Relaxed structures from a DFT study of Os on Ti's site in SrTiO3 (I4/mcm)

They can include metastable forms and reference structures, such as a clean host or a free molecule. Learned potentials proposed many of the starting structures, and made any amorphous part.

A periodic cell (O78OsSr26Ti25, charge +3, net moment 1 μB), relaxed in HSE06:
130
Lattice="11.0356 -5.5178 0 8.2767 8.2767 3.913 -2.7588 2.759 11.7386" pbc="T T T"
Sr 11.086 -2.745 1.869
Sr 2.756 -0.023 1.898
Sr 8.284 0.049 1.875
Sr 5.502 2.759 1.89
O 8.207 -2.76 2.049
O 5.6 -0.011 2.003
O 11.08 0.021 1.994
O 2.718 2.778 1.988
O 9.629 -3.96 3.891
Os 8.281 -2.745 3.919
O 9.552 -1.352 3.867
O 4.143 -1.321 3.914
Ti 5.407 0.079 3.856
Ti 11.092 0.095 3.862
O 4.19 1.431 3.894
O 9.7 1.413 3.918
O 15.204 1.437 3.909
Ti 8.243 2.728 3.858
Ti 2.674 2.781 3.854
Ti 13.845 2.785 3.857
O 4.097 4.202 3.904
O 9.628 4.192 3.908
O 15.139 4.19 3.895
Ti 5.489 5.474 3.852
Ti 11.022 5.47 3.862
O 9.677 6.963 3.92
O 6.948 -1.505 3.974
O 12.35 -1.419 3.964
O 6.97 1.315 3.973
O 12.445 1.346 3.976
O 1.403 1.376 3.963
O 6.857 4.102 3.955
O 12.374 4.127 3.953
O 6.94 6.895 3.963
Ti 8.265 8.226 3.954
O 8.354 -2.721 5.811
Sr 13.808 -0.025 5.841
Sr 11.025 2.749 5.831
Sr 16.544 2.688 5.812
Sr 5.51 2.764 5.848
Sr 8.275 5.459 5.832
Sr 13.743 5.506 5.787
Sr 11.086 -2.766 5.915
Sr 2.755 -0.019 5.866
O 5.512 -0.001 5.877
Sr 8.292 0.048 5.894
O 10.985 -0.009 5.89
O 2.809 2.779 5.893
O 8.325 2.786 5.902
O 13.844 2.806 5.898
O 5.496 5.542 5.894
O 11.014 5.54 5.901
O 8.306 8.341 5.895
Ti 5.525 -0.038 7.741
O 6.949 -1.321 7.78
Ti 11.018 -0.069 7.772
O 1.366 1.444 7.82
O 6.877 1.449 7.814
O 12.39 1.45 7.795
Ti 2.768 2.715 7.77
Ti 8.284 2.72 7.778
Ti 13.756 2.659 7.773
O 1.423 4.201 7.817
O 6.959 4.233 7.828
O 12.5 4.223 7.829
Ti 11.08 5.44 7.779
Ti 5.526 5.478 7.773
O 6.855 7.027 7.814
Ti 8.349 8.166 7.823
Ti 8.26 -2.807 7.924
O 9.697 -1.384 7.874
O 4.128 1.376 7.857
O 9.629 1.373 7.872
O 15.146 1.395 7.867
O 4.194 4.146 7.872
O 9.731 4.127 7.883
O 15.29 4.155 7.903
O 9.621 6.891 7.868
Sr 2.751 -0.013 9.724
Sr 5.524 2.75 9.728
Sr 2.764 5.468 9.748
O 8.223 -2.735 9.785
O 5.584 0.019 9.806
Sr 8.298 -0.012 9.752
O 11.095 0.03 9.805
Sr 0.015 2.724 9.772
Sr 11.027 2.715 9.759
O 2.746 2.775 9.813
O 8.239 2.777 9.817
O 13.762 2.782 9.802
Sr 8.283 5.464 9.77
Sr 13.742 5.482 9.819
O 5.562 5.556 9.81
O 11.079 5.557 9.811
Sr 5.507 8.2 9.817
O 8.223 8.341 9.781
Ti 5.547 -0.007 11.62
O 9.636 -1.322 11.711
Ti 11.038 -0.053 11.674
O 4.179 1.415 11.748
O 9.68 1.431 11.736
Ti 2.764 2.708 11.68
Ti 8.291 2.731 11.686
Ti 13.786 2.705 11.677
O 4.127 4.19 11.737
O 9.634 4.193 11.732
O 15.158 4.207 11.703
Ti 5.513 5.47 11.679
Ti 11.036 5.479 11.686
O 4.166 6.955 11.742
O 9.675 6.967 11.719
Ti 8.266 8.236 11.703
O 6.857 -1.373 11.809
O 1.415 1.378 11.783
O 6.918 1.372 11.812
O 12.447 1.389 11.791
O 1.365 4.135 11.8
O 6.879 4.146 11.786
O 12.392 4.152 11.781
O 6.928 6.915 11.78
O 12.457 6.904 11.791
O 6.866 9.678 11.759
Sr 11.048 2.758 13.634
Sr 8.275 5.522 13.644
O 13.841 2.793 13.724
O 5.491 5.528 13.73
O 10.989 5.538 13.726
Sr 13.784 5.483 13.667
Sr 5.506 8.232 13.683
O 8.302 8.315 13.714

A periodic cell (O78OsSr26Ti25, charge +2, net moment 2 μB), relaxed in HSE06:
130
Lattice="11.0356 -5.5178 0 8.2767 8.2767 3.913 -2.7588 2.759 11.7386" pbc="T T T"
Sr 11.028 -2.718 1.948
Sr 8.294 0.02 1.917
Sr 5.545 2.738 1.917
O 8.238 -2.699 1.981
O 5.482 -0.061 1.982
O 10.989 -0.051 1.988
Sr 2.805 -0.022 1.96
O 2.726 2.805 1.975
Ti 8.318 -2.759 3.833
O 1.297 1.416 3.84
O 9.583 -4.175 3.859
Ti 5.569 -0.004 3.859
Ti 11.075 0.001 3.863
O 9.575 1.342 3.907
O 4.055 1.351 3.899
O 6.812 1.416 3.898
O 12.337 1.411 3.902
O 15.107 1.354 3.902
Ti 2.74 2.696 3.854
Ti 13.842 2.748 3.866
Ti 8.324 2.757 3.861
Os 19.289 2.754 3.918
Ti 5.468 5.416 3.868
Ti 11.094 5.498 3.911
O 9.566 6.85 3.865
O 6.866 6.999 3.872
O 4.12 -1.416 3.962
O 9.652 -1.426 3.983
O 6.891 -1.345 3.978
O 12.416 -1.339 3.964
O 4.151 4.11 3.979
O 9.653 4.095 3.964
O 15.17 4.094 3.98
O 6.899 4.198 3.967
O 12.404 4.183 3.968
Sr 11.059 -2.744 5.85
Sr 8.305 0.01 5.824
Sr 13.791 -0.008 5.84
Sr 5.537 2.725 5.84
Sr 11.059 2.748 5.841
Sr 13.815 5.522 5.842
O 8.234 8.191 5.802
O 8.24 -2.833 5.901
Sr 2.791 -0.018 5.864
O 5.476 0.039 5.898
O 11.003 0.044 5.911
O 2.7 2.698 5.885
O 8.234 2.711 5.896
O 13.743 2.702 5.902
Sr 16.519 2.76 5.866
Sr 8.293 5.468 5.868
O 5.51 5.605 5.88
O 10.992 5.567 5.88
Ti 8.316 -2.757 7.72
O 6.822 -1.422 7.82
O 9.569 -1.361 7.827
Ti 5.562 -0.006 7.77
Ti 11.075 0 7.783
Ti 2.793 2.749 7.765
Ti 8.319 2.754 7.771
Ti 13.831 2.762 7.776
O 1.303 4.106 7.823
O 6.819 4.116 7.807
O 12.332 4.109 7.813
O 4.068 4.174 7.779
O 9.574 4.171 7.811
O 15.096 4.169 7.802
Ti 5.542 5.5 7.764
Ti 11.075 5.516 7.794
O 1.363 1.34 7.879
O 6.88 1.343 7.883
O 12.397 1.342 7.921
O 4.122 1.413 7.875
O 9.641 1.411 7.886
O 15.163 1.419 7.877
O 6.899 6.879 7.863
O 9.641 6.945 7.862
Ti 8.281 8.247 7.919
Sr 8.279 0.044 9.729
Sr 0.039 2.763 9.745
Sr 5.53 2.769 9.736
Sr 11.055 2.777 9.739
Sr 2.789 5.525 9.733
Sr 13.807 5.527 9.733
O 5.477 -0.061 9.812
O 10.96 -0.084 9.835
Sr 2.781 0.004 9.752
O 2.728 2.808 9.805
O 8.239 2.799 9.811
O 13.778 2.831 9.824
O 5.473 5.472 9.797
Sr 8.292 5.494 9.769
O 10.992 5.468 9.801
Sr 5.522 8.261 9.751
O 8.242 8.348 9.767
O 8.248 -2.682 9.88
Ti 5.499 0.057 11.676
Ti 11.097 0.063 11.693
O 4.07 1.329 11.716
O 9.57 1.32 11.737
O 1.298 1.403 11.712
O 6.814 1.41 11.723
O 12.334 1.406 11.714
Ti 2.767 2.794 11.68
Ti 8.303 2.762 11.684
Ti 13.854 2.786 11.692
Ti 5.555 5.521 11.68
Ti 11.069 5.517 11.692
O 4.057 6.867 11.732
O 6.817 6.931 11.698
O 9.568 6.864 11.702
O 12.332 6.921 11.729
O 9.617 -1.487 11.827
O 6.916 -1.34 11.808
O 4.126 4.096 11.791
O 9.645 4.09 11.795
O 15.171 4.112 11.849
O 1.368 4.16 11.798
O 6.888 4.173 11.785
O 12.399 4.169 11.796
Ti 8.311 8.273 11.785
O 6.882 9.687 11.806
Sr 13.76 5.527 13.643
O 13.754 2.718 13.737
Sr 11.032 2.768 13.661
Sr 8.3 5.5 13.669
O 5.485 5.564 13.718
O 10.992 5.568 13.723
Sr 5.531 8.233 13.663
O 8.242 8.206 13.697

A periodic cell (O78OsSr26Ti25, charge +2, net moment 2 μB), relaxed in HSE06:
130
Lattice="11.0356 -5.5178 0 8.2767 8.2767 3.913 -2.7588 2.759 11.7386" pbc="T T T"
Sr 8.298 0.027 1.941
Sr 5.539 2.755 1.934
O 8.256 -2.733 1.986
Sr 11.056 -2.716 1.97
O 5.487 -0.07 1.999
O 10.998 -0.054 2.005
Sr 2.8 0.006 1.983
O 2.747 2.808 2.007
Ti 8.323 -2.756 3.85
O 9.587 -4.193 3.866
Ti 5.57 0.004 3.874
Ti 11.085 0.007 3.882
O 4.063 1.337 3.924
O 9.574 1.337 3.922
O 15.083 1.326 3.916
O 1.3 1.414 3.884
O 6.817 1.406 3.917
O 12.326 1.422 3.92
Ti 2.781 2.733 3.875
Ti 13.863 2.732 3.885
Ti 8.331 2.759 3.878
Ti 5.516 5.451 3.877
Ti 11.125 5.476 3.933
O 9.508 6.882 3.894
O 6.806 6.957 3.884
Os 8.257 8.272 3.939
O 4.123 -1.424 3.978
O 6.899 -1.359 3.98
O 9.656 -1.437 3.989
O 12.423 -1.339 3.984
O 4.157 4.096 4.006
O 9.656 4.098 3.984
O 15.202 4.063 3.993
O 6.9 4.186 3.982
O 12.422 4.196 3.988
Sr 8.307 0.01 5.84
O 8.238 8.192 5.822
O 8.252 -2.841 5.912
Sr 11.072 -2.736 5.868
Sr 2.798 -0.004 5.879
O 5.489 0.022 5.919
O 11.002 0.038 5.919
Sr 13.81 -0.012 5.86
O 2.715 2.693 5.917
Sr 5.542 2.74 5.855
O 8.235 2.71 5.914
Sr 11.061 2.739 5.869
O 13.753 2.705 5.912
Sr 16.529 2.744 5.889
Sr 8.286 5.469 5.897
Sr 13.819 5.521 5.879
O 5.492 5.576 5.911
O 10.968 5.583 5.887
Ti 8.312 -2.754 7.735
O 6.829 -1.44 7.844
O 9.575 -1.363 7.831
Ti 5.563 -0.001 7.788
Ti 11.074 0.002 7.795
Ti 2.803 2.763 7.789
Ti 8.319 2.759 7.79
Ti 13.833 2.76 7.792
O 1.307 4.1 7.838
O 6.82 4.103 7.83
O 12.328 4.113 7.813
O 4.066 4.158 7.822
O 9.573 4.167 7.829
O 15.098 4.163 7.824
Ti 5.558 5.514 7.785
Ti 11.074 5.523 7.814
O 1.359 1.332 7.901
O 6.886 1.33 7.902
O 12.399 1.342 7.91
O 4.131 1.395 7.908
O 9.645 1.407 7.898
O 15.162 1.412 7.895
O 6.894 6.863 7.89
O 9.634 6.945 7.871
Ti 8.3 8.278 7.939
Sr 8.286 0.042 9.747
O 5.508 -0.094 9.841
O 10.988 -0.066 9.834
Sr 2.782 0.006 9.756
Sr 0.032 2.779 9.759
O 2.725 2.792 9.83
Sr 5.529 2.782 9.75
O 8.241 2.789 9.829
Sr 11.054 2.772 9.758
O 13.762 2.815 9.829
Sr 2.776 5.534 9.751
O 5.474 5.463 9.823
Sr 8.293 5.505 9.785
O 10.985 5.476 9.814
Sr 13.81 5.523 9.752
Sr 5.521 8.264 9.769
O 8.234 8.344 9.795
O 8.249 -2.688 9.898
Ti 5.464 0.085 11.699
Ti 11.056 0.052 11.7
O 4.066 1.299 11.731
O 1.277 1.415 11.737
O 6.819 1.393 11.746
O 12.327 1.402 11.726
Ti 2.743 2.823 11.7
Ti 8.295 2.775 11.702
Ti 13.835 2.772 11.703
Ti 5.549 5.526 11.695
Ti 11.07 5.52 11.712
O 4.054 6.85 11.744
O 6.814 6.924 11.722
O 9.563 6.864 11.74
O 12.333 6.915 11.746
O 9.682 -1.46 11.84
O 6.979 -1.385 11.829
O 9.579 1.319 11.754
O 4.143 4.07 11.812
O 9.646 4.088 11.808
O 15.166 4.092 11.841
O 1.4 4.169 11.813
O 6.896 4.164 11.806
O 12.399 4.168 11.806
Ti 8.312 8.283 11.803
O 6.875 9.686 11.844
O 13.738 2.691 13.741
Sr 11.044 2.759 13.67
Sr 8.3 5.498 13.679
Sr 13.769 5.511 13.653
O 5.486 5.56 13.738
O 10.994 5.564 13.739
Sr 5.518 8.232 13.666
O 8.221 8.223 13.733

A periodic cell (O78OsSr26Ti25, net moment 2 μB), relaxed in HSE06:
130
Lattice="11.0356 -5.5178 0 8.2767 8.2767 3.913 -2.7588 2.759 11.7386" pbc="T T T"
Sr 8.3 0.001 1.95
Sr 5.531 2.76 1.939
O 8.244 -2.714 1.996
Sr 11.045 -2.739 1.962
O 5.479 -0.081 2.003
O 10.999 -0.073 2.001
Sr 2.784 -0.002 1.951
O 2.736 2.829 2.008
O 9.561 -4.202 3.902
Ti 8.317 -2.765 3.909
Ti 5.562 0 3.882
Ti 11.079 0.004 3.89
O 4.037 1.32 3.903
O 9.551 1.319 3.905
O 15.064 1.311 3.9
O 1.288 1.442 3.923
O 6.795 1.427 3.907
O 12.308 1.44 3.903
Ti 2.79 2.748 3.879
Ti 13.844 2.747 3.882
Ti 8.319 2.756 3.878
Os 19.293 2.754 3.932
Ti 5.542 5.499 3.883
Ti 11.089 5.504 3.886
O 9.548 6.838 3.89
O 6.769 6.931 3.889
O 4.146 -1.444 4
O 9.672 -1.446 3.99
O 6.908 -1.327 3.995
O 12.433 -1.32 3.996
O 4.161 4.076 4.007
O 9.671 4.074 4.004
O 15.204 4.057 3.995
O 6.911 4.194 4.002
O 12.431 4.206 4.001
O 8.242 -2.829 5.9
Sr 11.046 -2.756 5.866
Sr 2.785 -0.002 5.855
Sr 8.303 -0.014 5.858
Sr 13.81 -0.006 5.859
O 5.471 0.066 5.914
O 11.002 0.065 5.903
O 2.731 2.694 5.923
O 8.234 2.692 5.917
Sr 11.064 2.746 5.86
O 13.765 2.692 5.908
Sr 5.54 2.753 5.852
Sr 16.545 2.764 5.881
Sr 8.298 5.491 5.868
Sr 13.821 5.515 5.867
O 5.472 5.577 5.922
O 10.984 5.586 5.914
O 8.262 8.207 5.938
Ti 8.305 -2.764 7.836
O 6.796 -1.435 7.801
O 9.569 -1.323 7.79
Ti 5.558 -0.001 7.795
Ti 11.065 -0.014 7.801
Ti 2.801 2.762 7.791
Ti 8.317 2.756 7.793
Ti 13.825 2.75 7.801
O 1.282 4.079 7.82
O 6.796 4.081 7.82
O 12.314 4.083 7.809
O 4.037 4.184 7.835
O 9.551 4.188 7.822
O 15.075 4.182 7.816
Ti 5.557 5.518 7.793
Ti 11.078 5.517 7.796
Ti 8.313 8.272 7.818
O 1.386 1.316 7.914
O 6.905 1.316 7.915
O 12.428 1.322 7.886
O 4.146 1.428 7.92
O 9.664 1.433 7.909
O 15.187 1.432 7.913
O 6.908 6.832 7.921
O 9.668 6.951 7.921
O 8.243 -2.691 9.76
O 5.489 -0.083 9.83
O 11.018 -0.053 9.807
Sr 2.778 0.002 9.759
Sr 8.289 0.003 9.765
Sr 11.059 2.747 9.767
Sr 0.005 2.757 9.77
O 2.719 2.81 9.837
Sr 5.535 2.766 9.761
O 8.235 2.814 9.831
O 13.742 2.81 9.816
O 5.478 5.44 9.834
O 10.997 5.442 9.828
Sr 2.763 5.528 9.764
Sr 8.3 5.515 9.768
Sr 13.827 5.506 9.771
Sr 5.53 8.286 9.779
O 8.242 8.336 9.822
Ti 5.506 0.045 11.716
Ti 11.032 -0.01 11.708
O 4.051 1.294 11.729
O 9.563 1.319 11.733
O 1.276 1.43 11.737
O 6.8 1.42 11.736
O 12.316 1.426 11.72
Ti 13.814 2.742 11.713
Ti 2.768 2.792 11.706
Ti 8.307 2.768 11.709
Ti 5.553 5.521 11.701
Ti 11.073 5.518 11.703
O 4.038 6.828 11.728
O 9.556 6.838 11.728
O 6.796 6.941 11.734
O 12.315 6.942 11.735
Ti 8.316 8.279 11.713
O 9.73 -1.417 11.803
O 6.945 -1.333 11.822
O 4.163 4.054 11.832
O 9.665 4.075 11.825
O 15.178 4.065 11.795
O 1.42 4.191 11.825
O 6.913 4.187 11.829
O 12.424 4.19 11.827
O 6.91 9.701 11.811
Sr 11.054 2.75 13.67
O 13.748 2.672 13.727
Sr 8.302 5.513 13.675
Sr 13.801 5.516 13.666
O 5.477 5.581 13.744
O 10.995 5.582 13.741
O 8.237 8.204 13.739
Sr 5.53 8.267 13.671

A periodic cell (O78OsSr26Ti25, charge -1, net moment 1 μB), relaxed in HSE06:
130
Lattice="11.0356 -5.5178 0 8.2767 8.2767 3.913 -2.7588 2.759 11.7386" pbc="T T T"
Sr 5.538 2.76 1.948
O 8.25 -2.688 1.994
Sr 11.056 -2.743 1.971
O 5.5 -0.084 2.008
O 11.025 -0.08 2.001
Sr 2.793 -0.003 1.951
Sr 8.305 -0.007 1.95
O 2.744 2.844 2.004
O 9.568 -4.208 3.882
Ti 8.314 -2.769 3.92
Ti 5.563 0.002 3.889
Ti 11.067 0.014 3.896
O 4.047 1.312 3.893
O 9.564 1.302 3.893
O 15.079 1.311 3.889
O 1.296 1.441 3.916
O 6.811 1.417 3.905
O 12.323 1.433 3.9
Ti 2.796 2.765 3.888
Ti 8.306 2.774 3.883
Ti 13.819 2.779 3.889
Ti 5.547 5.543 3.893
Ti 11.044 5.538 3.886
O 9.626 6.809 3.882
O 6.783 6.895 3.897
Os 8.272 8.274 3.936
O 9.689 -1.454 3.989
O 4.162 -1.447 4.007
O 6.922 -1.328 4.013
O 12.445 -1.327 4.009
O 4.167 4.064 4.009
O 9.695 4.054 4.012
O 15.202 4.076 3.998
O 6.929 4.165 4.019
O 12.452 4.187 4.018
O 8.269 -2.837 5.897
Sr 11.05 -2.757 5.868
Sr 2.791 -0.004 5.859
Sr 8.307 -0.016 5.861
Sr 13.81 0 5.857
O 5.481 0.08 5.918
O 11.01 0.077 5.903
O 2.748 2.68 5.924
O 8.258 2.674 5.921
O 13.793 2.678 5.91
Sr 5.545 2.758 5.851
Sr 11.068 2.75 5.859
Sr 16.55 2.763 5.878
Sr 8.299 5.501 5.863
Sr 13.823 5.515 5.858
O 5.476 5.583 5.924
O 11.004 5.594 5.919
O 8.284 8.2 5.935
O 6.812 -1.43 7.795
O 9.583 -1.306 7.794
Ti 5.558 -0.008 7.805
Ti 11.062 -0.027 7.812
Ti 13.826 2.74 7.811
Ti 2.805 2.756 7.797
Ti 8.322 2.751 7.798
O 1.292 4.079 7.805
O 6.804 4.077 7.805
O 12.324 4.079 7.801
O 4.044 4.194 7.831
O 9.56 4.197 7.814
O 15.089 4.189 7.806
Ti 5.561 5.514 7.8
Ti 11.083 5.513 7.8
Ti 8.32 8.274 7.811
Ti 8.298 -2.783 7.854
O 1.406 1.321 7.925
O 6.928 1.317 7.925
O 12.454 1.324 7.887
O 4.166 1.441 7.932
O 9.686 1.445 7.928
O 15.209 1.439 7.929
O 6.925 6.825 7.919
O 9.685 6.954 7.931
O 8.253 -2.684 9.765
O 5.509 -0.079 9.827
O 11.049 -0.054 9.803
Sr 2.784 -0.001 9.776
Sr 8.302 -0.008 9.772
Sr 5.544 2.748 9.774
Sr 11.067 2.733 9.777
Sr 0.016 2.752 9.776
O 2.729 2.836 9.835
O 8.248 2.842 9.83
O 13.758 2.833 9.813
O 5.504 5.434 9.835
O 11.02 5.435 9.829
Sr 2.768 5.514 9.777
Sr 8.308 5.509 9.774
Sr 13.833 5.498 9.779
Sr 5.533 8.278 9.787
O 8.247 8.354 9.824
Ti 11.034 -0.051 11.724
Ti 5.555 0.001 11.731
O 4.076 1.328 11.717
O 1.329 1.427 11.734
O 9.59 1.351 11.715
O 6.827 1.455 11.73
O 12.35 1.454 11.717
Ti 8.314 2.747 11.714
Ti 13.805 2.717 11.723
Ti 2.79 2.756 11.71
Ti 5.559 5.501 11.708
Ti 11.074 5.504 11.71
O 4.062 6.844 11.716
O 9.573 6.848 11.71
O 6.812 6.962 11.735
O 12.33 6.957 11.735
Ti 8.318 8.269 11.713
O 9.762 -1.382 11.799
O 6.92 -1.296 11.831
O 4.192 4.074 11.841
O 9.691 4.094 11.834
O 15.206 4.08 11.798
O 1.45 4.206 11.839
O 6.942 4.216 11.844
O 12.451 4.21 11.84
O 6.935 9.717 11.832
O 13.777 2.67 13.725
Sr 11.057 2.755 13.681
Sr 8.305 5.519 13.684
Sr 13.807 5.513 13.68
O 5.49 5.598 13.747
O 11.008 5.597 13.741
O 8.269 8.189 13.739
Sr 5.525 8.273 13.676

A periodic cell (O78OsSr26Ti25, charge -2), relaxed in HSE06:
130
Lattice="11.0356 -5.5178 0 8.2767 8.2767 3.913 -2.7588 2.759 11.7386" pbc="T T T"
Sr 11.061 -2.756 1.973
O 8.266 -2.714 1.975
Sr 2.789 -0.003 1.952
O 5.495 -0.045 1.989
Sr 8.306 -0.013 1.96
O 11.024 -0.05 1.979
O 2.762 2.808 1.989
Sr 5.54 2.757 1.952
O 9.553 -4.234 3.912
Ti 8.316 -2.769 3.949
Ti 5.565 0.009 3.917
Ti 11.062 0.019 3.911
O 4.03 1.283 3.906
O 9.555 1.269 3.912
O 15.081 1.278 3.906
O 6.798 1.444 3.905
O 12.316 1.447 3.895
O 1.29 1.462 3.926
Ti 2.799 2.769 3.899
Ti 8.305 2.782 3.891
Ti 13.81 2.795 3.903
Ti 5.546 5.561 3.905
Ti 11.021 5.554 3.893
O 9.643 6.765 3.907
O 6.782 6.911 3.912
Os 8.283 8.272 3.929
O 4.21 -1.485 3.974
O 9.732 -1.482 3.952
O 6.96 -1.297 3.963
O 12.484 -1.307 3.959
O 4.209 4.03 3.975
O 9.739 4.021 3.982
O 15.242 4.048 3.962
O 6.979 4.185 3.976
O 12.509 4.192 3.969
O 8.266 -2.8 5.862
Sr 11.053 -2.762 5.872
Sr 2.787 0.005 5.867
Sr 8.304 -0.011 5.876
O 11.036 0.041 5.882
Sr 13.812 0.004 5.863
O 5.498 0.052 5.888
O 2.748 2.722 5.909
O 8.263 2.704 5.906
O 13.802 2.698 5.891
Sr 5.549 2.759 5.862
Sr 11.071 2.755 5.87
Sr 16.562 2.769 5.88
O 5.505 5.54 5.914
Sr 8.3 5.52 5.861
O 11.048 5.535 5.912
Sr 13.826 5.523 5.865
O 8.29 8.231 5.957
O 6.796 -1.454 7.797
O 9.572 -1.28 7.794
Ti 5.561 -0.01 7.84
Ti 11.063 -0.029 7.83
Ti 2.809 2.76 7.811
Ti 8.323 2.76 7.808
Ti 13.818 2.752 7.824
O 1.273 4.048 7.822
O 6.791 4.044 7.827
O 12.321 4.033 7.825
O 4.028 4.223 7.838
O 9.55 4.215 7.815
O 15.076 4.212 7.799
Ti 5.56 5.521 7.808
Ti 11.079 5.528 7.806
Ti 8.317 8.28 7.787
Ti 8.293 -2.776 7.889
O 1.457 1.29 7.894
O 6.971 1.287 7.886
O 12.501 1.287 7.855
O 4.207 1.476 7.87
O 9.729 1.469 7.878
O 15.261 1.461 7.884
O 6.971 6.788 7.891
O 9.747 6.958 7.896
O 8.279 -2.724 9.724
Sr 2.781 -0.002 9.788
O 5.495 -0.034 9.783
Sr 8.307 -0.01 9.79
O 11.045 -0.022 9.783
Sr 0.023 2.744 9.785
Sr 5.547 2.746 9.785
Sr 11.066 2.741 9.787
O 2.749 2.806 9.816
O 8.273 2.805 9.812
O 13.791 2.791 9.795
O 11.037 5.447 9.817
Sr 2.775 5.514 9.788
O 5.507 5.466 9.823
Sr 8.314 5.517 9.779
Sr 13.829 5.501 9.791
Sr 5.539 8.281 9.797
O 8.281 8.302 9.822
Ti 11.037 -0.059 11.738
O 4.053 1.316 11.731
O 9.575 1.325 11.732
O 1.319 1.45 11.736
O 6.817 1.481 11.723
O 12.344 1.479 11.721
Ti 2.8 2.738 11.73
Ti 8.316 2.742 11.729
Ti 13.801 2.724 11.74
Ti 5.559 5.504 11.715
Ti 11.068 5.515 11.719
O 4.059 6.819 11.738
O 9.576 6.806 11.726
O 6.805 6.979 11.745
O 12.32 6.981 11.728
Ti 8.311 8.28 11.714
O 9.785 -1.402 11.77
O 6.929 -1.256 11.772
Ti 5.582 -0.02 11.76
O 4.228 4.056 11.812
O 9.736 4.062 11.803
O 15.253 4.052 11.764
O 1.477 4.231 11.79
O 6.982 4.24 11.796
O 12.504 4.23 11.798
O 6.991 9.733 11.77
O 13.794 2.702 13.709
Sr 11.058 2.759 13.691
Sr 8.308 5.527 13.684
Sr 13.809 5.519 13.701
O 5.518 5.56 13.736
O 11.045 5.551 13.722
O 8.286 8.208 13.716
Sr 5.528 8.279 13.684
